DFT results

* CsNbB2O6 (Pmn2_1): r2SCAN, of the electrons alone, at long wavelengths real part of the refractive index 1.798, birefringence Δn 0.075
* CdHfF6 (Fm-3m): r2SCAN, of the electrons alone, at long wavelengths real part of the refractive index 1.416, birefringence Δn 0.000